[r²SCAN+rVV10] clean Si-Co-Si trilayer-terminated CoSi₂(111), surface Si atom (bonded to 3 Co and 3 Si, and to N of the adsorbate; level with the adsorbate-free surface's top heavy atom) beside intact adsorbed HNEt2, θ = 0.91 nm⁻²: distance from Si to its nearest bonded Co neighbour = 2.27 Å, longest Si-Co bond distance = 2.30 Å, smallest bond length d(Si–Si) = 2.59 Å, maximum bond distance r_max(Si–Si) = 2.60 Å, Si–N(ads) bond length = 1.97 Å